Simulation summary

Task: estimate the transition-state theory on HSE06-D3(BJ)//r2SCAN+rVV10 result for the etch step (*O)Si(CH3)3 + HF(g) + NH3(g) → *OH + NH3(g) + SiF(CH3)3(g) (HF breaking the last Si-O back bond, with NH3 as the proton's relay) on α-cristobalite SiO2(101) with 2.4 -OSi(CH3)3 nm⁻² and 2.4 OH nm⁻² (surface unit cell of 1.63 nm²) (remark: r2SCAN+rVV10 missed its lab check on barriers).
Answer: lg(k/s⁻¹) at 25 °C, reactant already adsorbed -9.9, lg(k/s⁻¹) at 250 °C, reactant already adsorbed -0.3 and lg(k/s⁻¹) at 600 °C, reactant already adsorbed 4.8